Calculated properties

formula, space group, theory, calculated blueshift of the absorption onset from the bandgap [eV], photon energy hν at the 10 per micron onset of direct absorption [eV], α_dir(589 nm) [per μm], "ideal solar cell efficiency η (thickness L = 0.5 μm, direct absorption) [%]"
AsO6V2, P212121, r²SCAN+U shifted to the HSE06 gap, 0.12, 2.95, 0.00, 13.2